{"formula": "La3Tl5", "sg": "Cmcm", "xc": "r2SCAN meta-GGA", "mean Bader effective charge Q_B of La [e]": 1.39, "mean Bader effective charge Q_B of Tl [e]": -0.83}
{"formula": "YIn2GaI6 (yttrium indium gallium iodide)", "sg": "R3, no. 146", "xc": "r2SCAN+rVV10", "mean Bader effective charge Q_B of Y [e]": 1.96, "mean Bader effective charge Q_B of In [e]": 0.67, "mean Bader effective charge Q_B of Ga [e]": 0.59, "mean Bader effective charge Q_B of I [e]": -0.65}
{"formula": "Y3AgO6 (yttrium silver oxide)", "sg": "P-1, no. 2", "xc": "r2SCAN meta-GGA", "mean Bader effective charge Q_B of Ag [e]": 1.14, "mean Bader effective charge Q_B of Y [e]": 2.23, "mean Bader effective charge Q_B of O [e]": -1.31}
{"formula": "Ca2RhIrGe2 (calcium rhodium iridium germanide)", "sg": "Ibam, no. 72", "xc": "r2SCAN meta-GGA", "mean Bader effective charge Q_B of Ca [e]": 1.34, "mean Bader effective charge Q_B of Rh [e]": -0.67, "mean Bader effective charge Q_B of Ir [e]": -1.00, "mean Bader effective charge Q_B of Ge [e]": -0.50}
{"formula": "intermetallic Sc3MgAg2", "sg": "P4/mmm, no. 123", "xc": "r2SCAN meta-GGA", "mean Bader effective charge Q_B of Sc [e]": 1.36, "mean Bader effective charge Q_B of Mg [e]": -0.36, "mean Bader effective charge Q_B of Ag [e]": -1.87}
{"formula": "C5H12ClNO2", "sg": "P21, no. 4", "xc": "r2SCAN+rVV10", "mean Bader effective charge Q_B of C [e]": 0.40, "mean Bader effective charge Q_B of H [e]": 0.20, "mean Bader effective charge Q_B of O [e]": -1.23, "mean Bader effective charge Q_B of N [e]": -1.13, "mean Bader effective charge Q_B of Cl [e]": -0.75}
{"formula": "La3ScO6 (lanthanum scandium oxide)", "sg": "R-3, no. 148", "xc": "r2SCAN meta-GGA", "mean Bader effective charge Q_B of La [e]": 2.10, "mean Bader effective charge Q_B of Sc [e]": 2.09, "mean Bader effective charge Q_B of O [e]": -1.40}
{"formula": "Y2CoAuC (yttrium cobalt gold carbide)", "sg": "P4/mmm, no. 123", "xc": "r2SCAN meta-GGA", "mean Bader effective charge Q_B of Y [e]": 1.77, "mean Bader effective charge Q_B of Co [e]": -0.13, "mean Bader effective charge Q_B of Au [e]": -1.69, "mean Bader effective charge Q_B of C [e]": -1.71}